monoclinic (P21/c) HfO$_{2}$ with Zr on 75% of the cation sites, the dopants successively filling adjacent cation planes perpendicular to the polar phase's b axis (Zr$_{24}$Hf$_{8}$O$_{64}$ supercell, zero stress) was studied in r²SCAN+rVV10, where its density equals 6.916 g/cm³ and its effective polar phonon frequency equals 349 cm-1. a free-standing (001) film of 6 cation layers cut from monoclinic (P21/c) Hf0.5Zr0.5O2 (Hf and Zr in alternate planes, 2×1 cell, bare) was studied in HSE06 on r²SCAN+rVV10 geometries (remark: not checked against measurements; the k-mesh can miss a band edge), where its electron affinity (from the bulk band edge, face with the higher vacuum level) equals 3.62 eV and its electron affinity (from the bulk band edge, face with the lower vacuum level) equals 3.09 eV. Within HSE06, interstitial S in alpha-quartz SiO2 (P3221) (in the lowest form on its migration path) (remark: a rival form or path lies close; not checked against measurements) is found to have a relaxation volume (charge 0) of 41.1 Å³. the splitting of surface-bound SiClF$_{3}$ into surface-bound SiF$_{3}$ and one chlorine adatom on the silicon/titanium-terminated (131) face of C54 TiSi$_{2}$ (a-axis shortest, c-axis longest) was studied in rev-vdW-DF2 (remark: not checked against measurements), where its reaction energy (each species adsorbed separately) equals -1.91 eV. Within ωB97M-V without VV10//ωB97X-D3(BJ), gaseous RuO2Cl2 (name: dichlorodioxoruthenium) (remark: not checked against measurements) is found to have a mean static electronic polarizability of 10.7 Å³. Within LAK on r²SCAN geometries, an O atom (bonded to 3 Ga at 1.81 to 1.93 Å) in amorphous In-Ga oxide (In:Ga = 1:2) (defect-free, quenched sample 2) (remark: such values missed their lab check; a learned potential made the glass) is found to have a quadrupole coupling C_Q of ¹⁷O of 4.79 MHz. Ni$_{2}$ScSi$_{2}$ (I4/mmm) (monocrystalline with (110) top facet, current flow in the plane of that facet and normal to [1$\bar{1}$0], zero surface specularity) was studied in r²SCAN + a Boltzmann size-effect model (remark: not checked against measurements; its bulk resistivity comes from a calculation that missed its lab check), where its square-wire resistivity at 295 K (5 nm wide) equals 21.5 μΩ cm, its square-wire resistivity at 295 K (10 nm wide) equals 16.2 μΩ cm and its square-wire resistivity at 295 K (20 nm wide) equals 13.5 μΩ cm. Within r2SCAN, an O atom (bonded to 3 In; 2.86 Å from the defect) at interstitial H (charge +1; as a hydroxyl; nearest metals In at 2.6 Å, Zn at 2.7 Å, In at 2.7 Å, In at 2.7 Å and In at 2.8 Å) in amorphous In-Ga-Zn-O (In:Ga:Zn = 2:1:2) (remark: not checked against measurements; a learned potential made the glass; without the cell's charged background, about 0.2 eV higher per unit of positive charge; with the core hole its sign may differ) is found to have an initial-state O 1s binding-energy shift (relative to its element's mean in the defect-free film) of 0.30 eV and an initial-state O 1s binding-energy shift (relative to the same atom without the defect) of 0.10 eV. Within HSE06, AlN (wurtzite), Li content 4.17% and Ti content 8.33% of cation sites (zero stress, one Al$_{42}$Ti$_{4}$Li$_{2}$N$_{48}$ special quasirandom structure (SQS)) is found to have a static permittivity perpendicular to c (at fixed strain) of 8.50 and a static permittivity along c (at fixed strain) of 10.46. A surface Al atom (bonded to 6 Ru and 4 Al, and to I of the adsorbate; level with the adsorbate-free surface's top heavy atom) beside reacted SiH2I2 (split into SiH (on Ru), H (on Ru), I (on Ru) and I (on Al and Ru)) on bare RuAl(110) (coverage 1.00 per nm²) was studied in PBEsol ΔSCF on r²SCAN+rVV10 geometries (remark: its lab check passed, but had no case like this; its calibration, in a metal, may not carry over; other products may be lower), where its core-level Al 2p3/2 binding energy (from the Fermi level, calibrated to one measured line) equals 72.39 eV. gaseous GeMe3(NEtMe) (name: (ethylmethylamino)trimethylgermane) was studied in B2GP-PLYP-D3(BJ)//ωB97X-D3(BJ) (remark: not checked against measurements), where its vertical ionization energy equals 7.64 eV and its adiabatic ionization energy equals 7.12 eV. Within RPBE, the Σ13 (320)[001] symmetric tilt grain boundary in fcc Al (remark: not checked against measurements) is found to have a work of separation of 1.42 J/m². a freestanding AlN thin film with (11$\bar{2}$0) orientation and 7 cation layers derived from the wurtzite structure (P63mc) (unpassivated) was studied in one-shot HSE06 on r²SCAN+rVV10 orbitals and geometries (remark: this method missed its lab check; the k-mesh can miss a band edge), where its ionisation energy (from the bulk band edge, mean of both faces) equals 6.83 eV. atomic F adsorbed on hydroxylated monoclinic HfO2(-111), with 2.3 terminal OH, 2.3 bridging OH and 2.3 H2O per nm² (coverage of 0.76 nm⁻²) was studied in rev-vdW-DF2//r²SCAN+rVV10 (remark: not checked against measurements), where its adsorption energy (negative if bound) equals -2.87 eV and its adsorption energy (against half a free F2 molecule) equals -1.69 eV. Within PBEsol (partly with r²SCAN force constants) + T-matrix and Boltzmann transport, arsenic on the oxygen site in ZnO (zinc monoxide) (defect charge -1, concentration 1e20 cm⁻³, carrier-phonon scattering not included) (remark: the same calculation in r2SCAN missed its lab check on dopants that give free carriers; the defect's scattering is probably a little low) is found to have a mean phonon-defect scattering rate (1.5 THz) of 33 ns⁻¹, a mean phonon-defect scattering rate (2 THz) of 140 ns⁻¹, a mean phonon-defect scattering rate (3 THz) of 64 ns⁻¹ and a mean phonon-defect scattering rate (4 THz) of 69 ns⁻¹. a heterostructure of monolayer BN on polar monolayer CuBiP$_{2}$Se$_{6}$ (BN on the polar layer's Cu-bearing face, √7×√7 on 1×1 cells twisted by 19°, polar layer strained to fit with its dipole pointing at the interface) was studied in HSE06 on r²SCAN+rVV10 geometries (remark: not checked against measurements), where its valence band maximum relative to the vacuum above (at 0.50 of the way from Γ to M in the supercell's folded zone) equals -5.924 eV, its share of the valence band maximum on layer 1 from the bottom equals 100 %, its share of the valence band maximum on layer 2 from the bottom equals 0.00 %, its conduction band minimum relative to the vacuum above (at Γ in the supercell's folded zone) equals -3.729 eV, its share of the conduction band minimum on layer 1 from the bottom equals 100 % and its share of the conduction band minimum on layer 2 from the bottom equals 0.00 %.